Simulation summary

Within DFT-r2SCAN, paradamite (Zn2(AsO4)(OH)) is found to have a shear elastic modulus of 32 GPa and a Young's modulus E of 82 GPa.
Within DFT-r2SCAN, orthorhombic TaNi2Pd in Pmmn is found to have a shear elastic modulus of 97 GPa and a Young's modulus E of 256 GPa.
LuBiMg2O6 in R3 was studied in DFT-r2SCAN, where its shear elastic modulus equals 69 GPa and its Young's modulus E equals 176 GPa.
Within r²SCAN+rVV10, BaAc2S4 in I-42d is found to have a shear elastic modulus of 35 GPa and a Young's modulus E of 89 GPa.
monoclinic La23PdO24(O2)12 in Pm was studied in DFT-r2SCAN, where its shear elastic modulus equals 48 GPa and its Young's modulus E equals 126 GPa.
Within DFT-r2SCAN, hexagonal KZr2O2N in P63mc is found to have a shear elastic modulus of 90 GPa and a Young's modulus E of 223 GPa.
Within DFT-r2SCAN, orthorhombic LaTiN2 in Pmmn is found to have a shear elastic modulus of 86 GPa and a Young's modulus E of 221 GPa.
monoclinic Ba15EuNi16O32 in Pm was studied in r²SCAN+U, where its shear elastic modulus equals 30 GPa and its Young's modulus E equals 78 GPa.
tetragonal Si16BC14N in I-42m was studied in DFT-r2SCAN, where its shear elastic modulus equals 195 GPa and its Young's modulus E equals 452 GPa.
Within DFT-r2SCAN, cubic PdAg3 in Pm-3m is found to have a shear elastic modulus of 33 GPa and a Young's modulus E of 92 GPa.
tetragonal VMo7PdAu3 in P42mc was studied in DFT-r2SCAN, where its shear elastic modulus equals 53 GPa and its Young's modulus E equals 149 GPa.
HfZrO4 in Pban was studied in DFT-r2SCAN, where its shear elastic modulus equals 65 GPa and its Young's modulus E equals 175 GPa.